Calculated properties

- O5 Pb2 Te1 [C2/c], electron transport: HSE06 + SOC thermopower at 900 K for a doping level of 1e+18 cm⁻³ -613 uV/K, thermopower at 900 K for a doping level of 1e+19 cm⁻³ -416 uV/K, thermopower at 900 K for a doping level of 1e+20 cm⁻³ -229 uV/K, thermopower at 900 K for a doping level of 1e+21 cm⁻³ -100 uV/K
- BaP2 [P21/c]: r2SCAN+rVV10 mean force-constant self-term for Ba 63 N/m, mean force-constant self-term for P 132 N/m